Sb$_4$S$_3$Te$_3$ (#12), -2.4% uniaxial strain along [001] by PBE+D3(BJ) → strain energy E$_s$ 2.688 meV/atom, uniaxial stress (tension positive) -1.245 GPa
TiZr$_2$Al intermetallic (#166), +0.8% uniaxial strain along [11-20] by SevenNet-0 (machine-learned potential) → strain energy E$_s$ -0.027 meV/atom, uniaxial stress (tension positive) -0.054 GPa